Computed values

hafnium zirconium titanium nitride HfZrTiN₃ [C2], B-on-N substitution (site 2 of 3), substitution level 1/15 by r²SCAN -> ΔE_sub 2.23 eV
bismuth phosphide BiP [R3m], (112̄0) facet, slab thickness = 8.1 Å by PW91 (remark: doubtful: it includes the strain energy of another functional's geometry) -> specific surface energy 0.33 J m-2